DFT results

Crystal & Space group & System & Method & Remark & Result \\
\hline
LaCo$_{4}$B & P6/mmm, hexagonal & point defect $\mathrm{Ni_{Co}}$ (6-fold site), with 12.5% nickel & vdW-DF-cx & - & density of electronic states g(E) within roughly 0.4 eV on either side of the Fermi level 1.225 states/eV per atom; spin polarization near E$_{F}$ -45.18 %; total magnetic moment per cell 5.083 μ_B; maximum atom-resolved spin moment 1.499 μ_B \\
La$_{2}$InGe$_{2}$ & P4/mbm, tetragonal & - & HSE06 & - & calculated band gap 0.0 eV \\
Rb$_{2}$NbCl$_{6}$ & Fm$\bar{3}$m, cubic & point defect $\mathrm{S_{Cl}}$, 1-in-24 replacement & HSEsol & doubtful: the cells may be in different spin or electronic states, so their differences needn't come from the stated change & density of electronic states g(E) within roughly 0.4 eV on either side of the Fermi level 0.388 states/eV per atom \\
CaGeO$_{3}$ perovskite & Pnma, orthorhombic & point defect $\mathrm{Pb_{Ge}}$, 1-in-8 replacement & DSH & - & calculated widest gap in the density of states around E$_{F}$ 4.722 eV; calculated E$_{LUMO}$ − E$_{HOMO}$ 4.722 eV \\
ScPd$_{7}$Ge$_{2}$ & I4/mmm, tetragonal & (100) surface plane, 6.0 Å slab & SevenNet-l3i5 (machine-learned potential) & - & surface energy 1.2 J m-2 \\
Zr$_{4}$SnS$_{8}$ & R$\bar{3}$m, rhombohedral & point defect $\mathrm{S_{i}}^{×}$, supercell of 26 atoms & r2SCAN+SOC & - & density of electronic states g(E) within roughly 0.4 eV on either side of the Fermi level 0.386 states/eV per atom \\
YbNbO$_{4}$ & I4$_{1}$/amd, tetragonal & - & PBEsol & - & G$_{VRH}$ 39.29 GPa; Young's modulus E in the Hill approximation 108.2 GPa; elastic constant C$_{11}$ 252.7 GPa; elastic constant C$_{12}$ 86.85 GPa; elastic constant C$_{13}$ 91.69 GPa; elastic constant C$_{33}$ 281.2 GPa \\
CdHg$_{4}$Se$_{4}$Te & I$\bar{4}$m2, tetragonal & - & Stillinger-Weber (force field) & without LO-TO splitting & highest-frequency Γ mode without LO–TO splitting 240 1/cm \\
InGa$_{3}$Al$_{4}$Sb$_{7}$As & P1, triclinic & - & r2SCAN & - & directional harmonic mean hole mass ⟨1/m$_{h}$*⟩⁻¹ 0.126 mₑ; InGa$_{3}$Al$_{4}$As$_{8}$–InGa$_{3}$Al$_{4}$Sb$_{8}$ mixing energy (C2 endmembers as reference) 9.454 meV/atom \\
CoTeBr & Pmmn, orthorhombic & 2D sheet, 1 layer thick & r2SCAN & doubtful: it includes the strain energy of another functional's geometry & formation energy from the elements -0.3 eV per atom \\
Ag$_{2}$Cu$_{3}$ & P4/mmm, tetragonal & (100) surface plane, 6.9 Å slab & HISS & - & E$_{vac}$ − E$_{F}$ 4.1 eV \\
Ag$_{3}$ZnIn$_{8}$ & Pm$\bar{3}$m, cubic & - & r2SCAN & - & density of electronic states g(E) within roughly 0.4 eV on either side of the Fermi level 0.374 states/eV per atom \\
YMnGe & Pnma & - & r2SCAN+rVV10 & - & density of electronic states g(E) within roughly 0.4 eV on either side of the Fermi level 0.619 states/eV per atom; maximum atom-resolved spin moment 3.931 μ_B \\
Ag$_{7}$Cu$_{2}$ & C2/m, monoclinic & - & PET-MAD-S 1.6 (machine-learned potential) & - & formation energy from the elements 0.1 eV per atom \\
SnTe$_{2}$ & P$\bar{3}$m1, trigonal & (10$\bar{1}$0) surface plane, 11.1 Å slab & HSE06 & - & calculated band gap 0.0 eV \\
Hf$_{6}$CN & P$\bar{3}$1c, trigonal & point defect $\mathrm{C_{i}}^{×}$, 32-atom simulation cell, with respect to the elemental phases & optB88-vdW & doubtful: it includes the strain energy of another functional's geometry & ΔE$_{f}$ -1.9 eV \\